| Formula | Case | Theory | Remark | Result |
|---|---|---|---|---|
| a-InGaZnO4 at a low density of 5.24 g/cm³ | O atom (bonded to 1 Ga and 2 Zn; 2.98 Å from the defect) at an O vacancy holding one H (charge -1; as H on metal; the missing O was bonded to 2 Ga and 1 Zn; nearest metals Ga at 1.7 Å, Ga at 1.8 Å, Zn at 3.1 Å, Zn at 3.3 Å and In at 3.4 Å) | HSE06 on r2SCAN geometries | such values missed their lab check; a learned potential made the glass; metals trap two of the electrons, and in HSE06 such forms are almost never as stable as charge +1 | ¹⁷O quadrupole coupling constant (C_Q) 4.74 MHz |
| Ti(N(CH3)2)4 adsorbed on Si-terminated TiSi(210) (axes b < c < a) | - | r2SCAN+rVV10//rev-vdW-DF2 | the same calculation in rev-vdW-DF2 missed its lab check; some starts fell apart, so it may be short-lived | E_ads (negative if bound) -2.05 eV; E_f (vs. Ti(s), CH4(g), NH3(g), H2(g)) 4.63 eV |